formula & symmetry & case & theory & remark & result \\
\hline
Al6As5Sb & R3 & neutral Sb interstitial, 48-atom cell & DFT (PBEsol) & doubtful: the moment doesn't fit the electron count, so bands are partly filled on this k-mesh & calculated widest band gap in the vicinity of the Fermi level 0.634 eV; calculated energy gap between occupied and unoccupied states 0.000 eV \\
ScPd$_4$Ga$_2$Al intermetallic & No. 166 & - & DFT (r2SCAN) & - & average volume per atom 15 Å3/atom \\
ordered Ba$_{0.25}$Sr$_{0.75}$O & No. 65 & Y incorporated on the Ba sublattice, sublattice concentration 1/4 & DFT (PBEsol) & - & substitution energy E$_{sub}$ -1.2 eV \\
MgCdHg3O5 & Cm & - & MACE-MPA-0 (machine-learned potential) & - & bulk modulus B$_0$ 99 GPa \\